Simulation summary

Calculations on HgCd2ZnO4 (I-4) with r2SCAN meta-GGA yield a magnetic moment of 0.0 μB/atom.
Calculations on monoclinic BiPd$_2$Te$_3$ (Cm, no. 8) with vdW-DF-cx yield a magnetic moment of 0.0 μB/atom.
Calculations on orthorhombic LiMgN (Pnma, no. 62) with optB86b-vdW yield a magnetic moment of 0.0 μB/atom.
Calculations on Mg2ZnBeTe4 (I-4) with r2SCAN meta-GGA yield a magnetic moment of 0.0 μB/atom.
With r2SCAN meta-GGA, we obtain for cubic LiScPt$_2$ (Fm$\bar{3}$m, no. 225) a magnetic moment of 0.0 μB/atom.
Calculations on hexagonal BaBi$_2$O$_6$ (P6$_3$/mcm, no. 193) with HSE06 hybrid DFT yield a magnetic moment of 0.0 μB/atom.
Calculations on HgGaS2Cl (Pca21) with r²SCAN+rVV10 yield a magnetic moment of 0.0 μB/atom.
With r²SCAN+U, we obtain for MnTe2 (P-3m1) a magnetic moment of 1.1 μB/atom.